Computed values

| Compound | Symmetry | System | Functional | Remark | Result |
|---|---|---|---|---|---|
| oxidation of the Al–P bond in the AlP cluster model Al(OH)₂(H₂O)-PH₂ by Br₂ in aqueous solution | - | explicit solvation by 3 extra waters, 1 molar etchant, oxidation in more than one elementary step | r2SCAN-D4/SMD//B3LYP-D4 | this method missed its lab check; rough, as its top isn't a saddle; the metal has fewer neighbors than in many solids, so may react far more easily than its film; the metal may hold too few waters; ωB97M-V's barriers on metals are below measured ones | Gibbs free energy barrier at 25 °C (largest rise from the reactants or any preceding minimum) 0.0 kJ mol⁻¹; log₁₀(k_TST/s⁻¹) per bond (25 °C, [etchant] = 1 M) 12.8 |
| third transition state in the aqueous cleavage of the Si-N bond of Si(NH2)2(OH)-NHSiH3 (a cluster model of silicon nitride) by NH2OH (by its O) | - | 3 further explicit waters, etchant at 1 mol/L, associative path; at this point: H transfer | ωB97M-V/SMD//B3LYP-D4 | - | Wiberg bond index of the Si–N bond to the leaving group 0.52; central Si atomic charge (IAO) 1.76 e; IAO atomic charge on the departing N atom -1.03 e |
| TiSi2 | Fddd | randomly placed Ta atoms on Ti sites, 6.2 per 100 lattice sites, or 19% of the Ti sites, atoms at rest, averaged over directions | PBEsol + Kubo-Greenwood | the extrapolation to zero broadening is over 20% unsure; may be somewhat high, as the method gives the perfect crystal a resistivity too | ρ0 7.6 micro-ohm cm; concentration-normalised residual resistivity of the defects 1.2 μΩ cm per % of sites |
| rearranged bare β-Si₃N₄(0001) after hydrogen adsorption to a coverage of 4.0 nm⁻² | - | reaction 1/2 H2(g) → H(surface), 1.50 nm² surface cell | HSE06//r2SCAN+rVV10 | not checked against measurements; its edge-sharing tetrahedra may be unusually reactive | avg. reaction energy, zero to current coverage -1.45 eV; interval-averaged reaction energy (coverage from 2.7/nm² to the current coverage) -1.45 eV |
| amorphous In-Zn oxide (In:Zn = 1:5) | - | O atom (bonded to 4 Zn; 2.61 Å from the defect) at an O vacancy with one H 2.6 Å away (charge +1; as H on metal; the missing O was bonded to 1 In and 3 Zn; the metals nearest to the vacant site are Zn at 2.4 Å, Zn at 2.6 Å, Zn at 2.7 Å, In at 2.9 Å and Zn at 3.1 Å) | r2SCAN | such values missed their lab check; a learned potential made the glass; includes a lasting rearrangement of the glass | ¹⁷O quadrupole coupling constant (C_Q) -2.58 MHz; quadrupolar asymmetry parameter ηQ 0.66 |
| bare Mo(110) | - | band of the symmetric C-H stretch of CH3 bonded to three Mo (one mode per cell) at the reacting site after the step AlMe2(OiPr) → AlMe(OiPr)* + Me*, 1.1 nm² cell | rev-vdW-DF2 | not checked against measurements; the product may have lower forms | integrated IR absorption intensity per cell, polarised along the surface normal 0.5 km/mol |
| AlN with 6.25% cation-site Hf doping compensated by 2.08% cation-site vacancies in the layered-hexagonal (h-BN-type) phase, layers held planar | - | wz (0001) in-plane lattice, ε∥ = 0%, 1 SQS, Al₄₄Hf₃N₄₈ | HSE06 on r2SCAN+rVV10 geometries | not checked against measurements | total energy difference with respect to the wurtzite-phase film 351.1 meV per formula unit |
| As on Ga's site with added H near the interface of Al2O3 on As-terminated In0.5Ga0.5As(001) | - | 2.3 Å deep in In₀.₅Ga₀.₅As, interface 1, top As-terminated In₀.₅Ga₀.₅As(001)/Al₂O₃ interface | HSE06 | one site in one model; a metastable level; this method missed its lab check | 0/-1 CTL relative to the In₀.₅Ga₀.₅As VBM 0.50 eV |